{"compound": "Ta3Sn", "space_group": "Pm-3m", "method": "PET-OMat-S (machine-learned potential)", "remark": "doubtful: the cell is unstable against strain in DFT", "c11 [GPa]": 157.6, "c12 [GPa]": 178.4, "c44 [GPa]": 100.4}
{"compound": "Ta2WN3", "space_group": "P-6", "method": "MACE-MPA-0 (machine-learned potential)", "c11 [GPa]": 320.0, "c12 [GPa]": 393.8, "c13 [GPa]": 230.0, "c33 [GPa]": 476.3, "c44 [GPa]": 78.53}
{"compound": "In2AlN2As", "space_group": "P3m1", "method": "PET-MAD-S 1.6 (machine-learned potential)", "remark": "doubtful: the cell is unstable against strain in DFT", "c11 [GPa]": 150.3, "c12 [GPa]": 80.31, "c13 [GPa]": 9.46, "c33 [GPa]": 44.16, "c44 [GPa]": -35.67}
{"compound": "AgCd", "space_group": "Pm-3m", "method": "SevenNet-0 (machine-learned potential)", "c11 [GPa]": 58.98, "c12 [GPa]": 73.65, "c44 [GPa]": 20.12}
{"compound": "Cu2PbSe4Sn", "space_group": "I-4, tetragonal", "method": "PET-OMat-S+D3(BJ) (machine-learned potential)", "c11 [GPa]": 53.44, "c12 [GPa]": 42.62, "c13 [GPa]": 43.20, "c33 [GPa]": 54.63, "c44 [GPa]": -35.43}
{"compound": "TiO2", "space_group": "Fm-3m", "system": "on the lattice of HfO2", "method": "AM05", "c11 [GPa]": 408.2, "c12 [GPa]": -16.06, "c44 [GPa]": -1.04}
{"compound": "Mo6NiS8", "space_group": "R-3, rhombohedral", "method": "SevenNet-l3i5 (machine-learned potential)", "c11 [GPa]": 81.60, "c12 [GPa]": 47.92, "c13 [GPa]": 44.02, "c33 [GPa]": 216.8, "c44 [GPa]": 17.34}
{"compound": "Ag2HfS6W", "space_group": "R3, rhombohedral", "method": "MACE-MPA-0 (machine-learned potential)", "c11 [GPa]": 45.35, "c12 [GPa]": 86.62, "c13 [GPa]": 29.51, "c33 [GPa]": 68.37, "c44 [GPa]": -83.30}
{"compound": "Al2O6SrTi", "space_group": "P4/mmm, tetragonal", "method": "rigid-ion Morse (force field)", "c11 [GPa]": 207.1, "c12 [GPa]": 224.1, "c13 [GPa]": 131.5, "c33 [GPa]": 314.6, "c44 [GPa]": 36.38}
{"compound": "CdO2Sn", "space_group": "P4mm, tetragonal", "method": "DFT (LDA)", "remark": "doubtful: the cell is unstable against strain in DFT", "c11 [GPa]": 45.63, "c12 [GPa]": 80.31, "c13 [GPa]": 21.44, "c33 [GPa]": 29.13, "c44 [GPa]": -21.09}
{"compound": "BiCa4I5", "space_group": "I4/mmm, tetragonal", "method": "PET-OMAD-S+D3(BJ) (machine-learned potential)", "c11 [GPa]": 73.67, "c12 [GPa]": 6.35, "c13 [GPa]": 2.37, "c33 [GPa]": 34.75, "c44 [GPa]": -4.59}
{"compound": "GeTa", "space_group": "F-43m, cubic", "method": "DFT (PBE)", "remark": "doubtful: the cell is unstable against strain in DFT", "c11 [GPa]": 98.22, "c12 [GPa]": 84.74, "c44 [GPa]": -11.30}
{"compound": "YB6", "space_group": "Pm-3m", "method": "PET-OMAD-S (machine-learned potential)", "c11 [GPa]": 359.0, "c12 [GPa]": 75.96, "c44 [GPa]": -53.27}
{"compound": "ordered Si2.5Ge0.5C2", "space_group": "R3m, rhombohedral", "method": "PET-OMat-S (machine-learned potential)", "c11 [GPa]": 318.5, "c12 [GPa]": 87.75, "c13 [GPa]": 15.96, "c33 [GPa]": 123.9, "c44 [GPa]": -63.43}
{"compound": "CoAl3", "space_group": "P4/mmm", "method": "PET-OMat-S (machine-learned potential)", "c11 [GPa]": 221.5, "c12 [GPa]": 83.71, "c13 [GPa]": 27.16, "c33 [GPa]": 156.7, "c44 [GPa]": -19.68}
{"compound": "AlMo", "space_group": "P4/mmm", "method": "PET-OMat-S (machine-learned potential)", "remark": "doubtful: the cell is unstable against strain in DFT", "c11 [GPa]": 301.3, "c12 [GPa]": 110.9, "c13 [GPa]": 118.2, "c33 [GPa]": 250.7, "c44 [GPa]": 79.57}
{"compound": "LaO3Sc", "space_group": "P3m1, trigonal", "method": "DFT (PBE)", "remark": "doubtful: the cell is unstable against strain in DFT", "c11 [GPa]": 181.8, "c12 [GPa]": 135.1, "c13 [GPa]": 63.67, "c33 [GPa]": 110.4, "c44 [GPa]": 54.19}
{"compound": "Au4AsF", "space_group": "P-43m", "method": "PET-MAD-S 1.6 (machine-learned potential)", "remark": "doubtful: the cell is unstable against strain in DFT", "c11 [GPa]": 54.78, "c12 [GPa]": 64.89, "c44 [GPa]": -10.81}
{"compound": "Ta", "space_group": "Fm-3m", "method": "TPSS", "remark": "doubtful: the cell is unstable against strain in DFT", "c11 [GPa]": 120.5, "c12 [GPa]": 243.4, "c44 [GPa]": 70.70}
{"compound": "SnMgO2", "space_group": "P4mm", "method": "DFT (LDA)", "c11 [GPa]": 103.8, "c12 [GPa]": 84.50, "c13 [GPa]": 11.81, "c33 [GPa]": 19.50, "c44 [GPa]": -5.87}
{"compound": "MgGeSi2As4", "space_group": "I-4", "method": "PET-OMat-S (machine-learned potential)", "c11 [GPa]": 86.15, "c12 [GPa]": 49.91, "c13 [GPa]": 39.80, "c33 [GPa]": 42.13, "c44 [GPa]": 15.04}
{"compound": "MgCdC12", "space_group": "P6/mmm", "method": "PET-OMAD-S (machine-learned potential)", "c11 [GPa]": 640.7, "c12 [GPa]": 129.4, "c13 [GPa]": -52.85, "c33 [GPa]": 201.5, "c44 [GPa]": -2.27}
{"compound": "Ba2S6SiV", "space_group": "P-3m1, trigonal", "method": "PET-OMat-S (machine-learned potential)", "c11 [GPa]": 80.72, "c12 [GPa]": 30.04, "c13 [GPa]": 14.52, "c33 [GPa]": 95.46, "c44 [GPa]": -6.58}
{"compound": "PbS2Zn", "space_group": "R-3m, rhombohedral", "method": "SevenNet-l3i5 (machine-learned potential)", "c11 [GPa]": 65.33, "c12 [GPa]": 80.09, "c13 [GPa]": 48.88, "c33 [GPa]": 116.6, "c44 [GPa]": 15.98}